Computed values

Calculations on Y3Pd13B2 (space group P6/mmm) with r2SCAN yield a N_4d(EF) of Y in states/(eV·Y atom) of 0.32, a N_4d(EF) of Pd in states/(eV·Pd atom) of 0.22 and a N_2p(EF) of B in states/(eV·B atom) of 0.27.
With r2SCAN, we obtain for TaFeRuGe (space group F-43m) a N_5d(EF) of Ta in states/(eV·Ta atom) of 0.19, a N_3d(EF) of Fe in states/(eV·Fe atom) of 0.45, a N_4d(EF) of Ru in states/(eV·Ru atom) of 0.32, a N_4s(EF) of Ge in states/(eV·Ge atom) of 0.013 and a N_4p(EF) of Ge in states/(eV·Ge atom) of 0.14.
Calculations on Ni17S18 (space group R-3m) with r2SCAN yield a N_3d(EF) of Ni in states/(eV·Ni atom) of 0.24 and a N_3p(EF) of S in states/(eV·S atom) of 0.42.
Calculations on NiPd4Pt (space group P2/m) with r2SCAN yield a N_3d(EF) of Ni in states/(eV·Ni atom) of 0.81, a N_4d(EF) of Pd in states/(eV·Pd atom) of 1.02 and a N_5d(EF) of Pt in states/(eV·Pt atom) of 1.16.
With r2SCAN, we obtain for Zr3SnO (space group Cmcm) a N_4d(EF) of Zr in states/(eV·Zr atom) of 0.79, a N_5s(EF) of Sn in states/(eV·Sn atom) of 0.014, a N_5p(EF) of Sn in states/(eV·Sn atom) of 0.16 and a N_2p(EF) of O in states/(eV·O atom) of 0.091.
Calculations on Zr5CS5 (space group C2/m) with r2SCAN yield a N_4d(EF) of Zr in states/(eV·Zr atom) of 0.50, a N_2p(EF) of C in states/(eV·C atom) of 0.047 and a N_3p(EF) of S in states/(eV·S atom) of 0.070.
With r2SCAN, we obtain for Tm2Pd2In (space group P4/mbm) a N_5d(EF) of Tm in states/(eV·Tm atom) of 0.55, a N_4d(EF) of Pd in states/(eV·Pd atom) of 0.11, a N_5s(EF) of In in states/(eV·In atom) of 0.034 and a N_5p(EF) of In in states/(eV·In atom) of 0.56.
Calculations on Ba2Pt2Sn (space group C2/c) with r2SCAN yield a N_5d(EF) of Ba in states/(eV·Ba atom) of 0.53, a N_5d(EF) of Pt in states/(eV·Pt atom) of 0.40, a N_5s(EF) of Sn in states/(eV·Sn atom) of 0.042 and a N_5p(EF) of Sn in states/(eV·Sn atom) of 0.82.
Calculations on Y2FeB6 (space group Pbam) with r2SCAN yield a N_4d(EF) of Y in states/(eV·Y atom) of 0.19, a N_3d(EF) of Fe in states/(eV·Fe atom) of 0.37 and a N_2p(EF) of B in states/(eV·B atom) of 0.039.
Calculations on SrAl3Ge (space group I4mm) with r2SCAN yield a N_4d(EF) of Sr in states/(eV·Sr atom) of 0.60, a N_3p(EF) of Al in states/(eV·Al atom) of 0.29, a N_4s(EF) of Ge in states/(eV·Ge atom) of 0.21 and a N_4p(EF) of Ge in states/(eV·Ge atom) of 0.27.
With r2SCAN, we obtain for ScHf5Fe6 (space group Immm) a N_3d(EF) of Sc in states/(eV·Sc atom) of 0.059, a N_5d(EF) of Hf in states/(eV·Hf atom) of 0.081 and a N_3d(EF) of Fe in states/(eV·Fe atom) of 0.17.
Calculations on LaAu4Zn9 (space group I4/mcm) with r2SCAN yield a N_5d(EF) of La in states/(eV·La atom) of 1.07, a N_4f(EF) of La in states/(eV·La atom) of 0.14, a N_5d(EF) of Au in states/(eV·Au atom) of 0.064 and a N_3d(EF) of Zn in states/(eV·Zn atom) of 0.006.
With r2SCAN, we obtain for Ba2Ag4AuGa3 (space group P-4m2) a N_5d(EF) of Ba in states/(eV·Ba atom) of 0.68, a N_4d(EF) of Ag in states/(eV·Ag atom) of 0.073, a N_5d(EF) of Au in states/(eV·Au atom) of 0.070, a N_4s(EF) of Ga in states/(eV·Ga atom) of 0.058 and a N_4p(EF) of Ga in states/(eV·Ga atom) of 1.03.
Calculations on VCoNi2 (space group P4/mmm) with r2SCAN yield a N_3d(EF) of V in states/(eV·V atom) of 0.97, a N_3d(EF) of Co in states/(eV·Co atom) of 0.48 and a N_3d(EF) of Ni in states/(eV·Ni atom) of 0.41.
Calculations on Ca2In3Bi3 (space group Pmmm) with r²SCAN+rVV10 yield a N_3d(EF) of Ca in states/(eV·Ca atom) of 0.26, a N_5s(EF) of In in states/(eV·In atom) of 0.13, a N_5p(EF) of In in states/(eV·In atom) of 0.30, a N_6s(EF) of Bi in states/(eV·Bi atom) of 0.032 and a N_6p(EF) of Bi in states/(eV·Bi atom) of 0.42.
Calculations on MgPd7As2 (space group I4/mmm) with r2SCAN yield a N_4d(EF) of Pd in states/(eV·Pd atom) of 0.21, a N_4s(EF) of As in states/(eV·As atom) of 0.049 and a N_4p(EF) of As in states/(eV·As atom) of 0.37.
Calculations on Y2ScHf3N6 (space group C2/m) with r2SCAN yield a N_4d(EF) of Y in states/(eV·Y atom) of 0.30, a N_3d(EF) of Sc in states/(eV·Sc atom) of 0.42, a N_5d(EF) of Hf in states/(eV·Hf atom) of 0.37 and a N_2p(EF) of N in states/(eV·N atom) of 0.075.
Calculations on Ta3Mn (space group Immm) with r2SCAN yield a N_5d(EF) of Ta in states/(eV·Ta atom) of 0.56 and a N_3d(EF) of Mn in states/(eV·Mn atom) of 0.37.
Calculations on ScAuSi (space group Pnma) with r2SCAN yield a N_3d(EF) of Sc in states/(eV·Sc atom) of 0.35, a N_5d(EF) of Au in states/(eV·Au atom) of 0.046 and a N_3p(EF) of Si in states/(eV·Si atom) of 0.068.
With r²SCAN+rVV10, we obtain for Sc3In3UTe8 (space group R-3m) a N_3d(EF) of Sc in states/(eV·Sc atom) of 0.16, a N_5s(EF) of In in states/(eV·In atom) of 0.095, a N_5p(EF) of In in states/(eV·In atom) of 0.020, a N_6d(EF) of U in states/(eV·U atom) of 0.046, a N_5f(EF) of U in states/(eV·U atom) of 2.05 and a N_5s(EF) of Te in states/(eV·Te atom) of 0.004.
With r2SCAN, we obtain for MnCu3 (space group P63/mmc) a N_3d(EF) of Mn in states/(eV·Mn atom) of 0.45 and a N_3d(EF) of Cu in states/(eV·Cu atom) of 0.10.
With r2SCAN, we obtain for LaScCu2 (space group R-3m) a N_5d(EF) of La in states/(eV·La atom) of 0.89, a N_4f(EF) of La in states/(eV·La atom) of 0.073, a N_3d(EF) of Sc in states/(eV·Sc atom) of 0.78 and a N_3d(EF) of Cu in states/(eV·Cu atom) of 0.058.
Calculations on SrCa5Ga6 (space group Cmmm) with r2SCAN yield a N_4d(EF) of Sr in states/(eV·Sr atom) of 0.35, a N_3d(EF) of Ca in states/(eV·Ca atom) of 0.28, a N_4s(EF) of Ga in states/(eV·Ga atom) of 0.045 and a N_4p(EF) of Ga in states/(eV·Ga atom) of 0.46.
With r2SCAN, we obtain for LaZrCo10 (space group Pmmm) a N_5d(EF) of La in states/(eV·La atom) of 0.36, a N_4f(EF) of La in states/(eV·La atom) of 0.057, a N_4d(EF) of Zr in states/(eV·Zr atom) of 0.55 and a N_3d(EF) of Co in states/(eV·Co atom) of 0.66.